crystal  space group  case  functional  remark  calculated smallest direct gap [eV]  measured
GaS  -  sheet  HSE06@PBE  -  3.810  -
3C-gallium monophosphide  -  -  PBE+D3(BJ)  -  1.722  smallest direct gap 2.74 eV (approximate)
Ge2SeTe  R-3m  -  AM05  -  0.166  -
Mo<sub>2</sub>SeS<sub>3</sub>  P3m1  ε<sub>biax</sub> = +0.8% in the (0001) plane  GFN1-xTB (tight binding)  doubtful: it relaxed to a cell whose proportions differ from the given one's by over 8%  0.860  -